Ti₃SiO₈ [C2/m], +1.6% biaxial strain parallel to (001), zero out-of-plane strain by GFN1-xTB (tight binding) (remark: doubtful) -> effective mass of electrons 1.63 m_e
AlAuCl₄ [R3̄m] by PET-MAD-S 1.6 (machine-learned potential) (remark: doubtful: it includes the strain energy of another functional's geometry) -> formation energy from the elements -0.62 eV/atom
Mo₂Ta₂O₁₁ [R3̄m], +1.5% [112̄0] uniaxial strain by LDA -> effective mass of electrons 0.66 m_e
Sn₂Li₇ [Cmmm], +1.5% [010] uniaxial strain by LDA -> electronic DOS in a window of about ±0.4 eV centered on the Fermi energy 0.165 states/eV per atom
chalcopyrite CGSe [I4̄2d], +0.5% [110] uniaxial strain by PBEsol -> cell length a 5.583 Å, cell length c 11.04 Å, ρ_calc 5.620 g/cm3, mean nearest-neighbour (NN) spacing 2.395 Å, shortest bond length from Ga to its first coordination sphere 2.434 Å, first-shell Ga bond distance (max.) 2.436 Å; vs observed: unstrained CuGaSe2 (chalcopyrite, I-42d): a = 5.61 Å (300 K), density = 5.57 g/cm³ (X-ray density, X-ray diffraction)
HfSTe, sheet, +1% biaxial strain in its plane by WC -> electronic DOS in a window of about ±0.2 eV centered on the Fermi energy 0.147 states/eV per atom
W₃P [I4̄2m] by PBE -> electronic DOS in a window of about ±0.4 eV centered on the Fermi energy 0.594 states/eV per atom
GaInPSb [R3m] by PBE+D3(BJ) -> electronic DOS in a window of about ±0.2 eV centered on the Fermi energy 0.154 states/eV per atom, average Fermi velocity 3.743 10⁵ m/s